Simulation summary

compound & case & theory & remark & built-in potential at zero displacement field (top minus bottom electron barrier) [V] \\
\hline
ferroelectric o-phase (Pca21) Hf$_{0.5}$Zr$_{0.5}$O$_2$ (111) layer between two grounded Ru (0001) contacts & 6 cation planes thick, ordered alloy, hcp Ru strained to fit the film, abrupt single-domain model, polarization counted from cubic fluorite, with 1/2 N added for each outermost cation at its top interface & PBEsol on r²SCAN+rVV10 geometries & not checked against measurements; such voltages were far off in lab checks, mostly with the wrong sign & 0.16 \\
a shorted capacitor of polar (Pca21) Hf0.5Zr0.5O2 (001) between Mo(110) electrodes & 8 cation planes thick, ordered alloy, bcc Mo strained to fit the film, abrupt single-domain model, polarization counted from cubic fluorite, with Nb in place of all the outermost cations and 1/2 O added for each outermost cation at its top interface & PBEsol on r²SCAN+rVV10 geometries & not checked against measurements; such voltages were far off in lab checks, mostly with the wrong sign & 0.31 \\